tetragonal K<sub>2</sub>GeF<sub>2</sub>Cl<sub>4</sub> (I4/mmm) by DFT (PBEsol) → volume 23.1 Å³ per atom
tetragonal W<sub>5</sub>AlTa<sub>4</sub> (P4/mmm), biaxially strained by +1% in the (001) plane by TPSS → volume 16.6 Å³ per atom